DFT results

At the HSE06@PBE level, the (010) facet of monoclinic InGaAl2P2Sb2 (Cm, #8) (6.2 Å film) shows a valence band maximum below the vacuum level of 5.25 eV.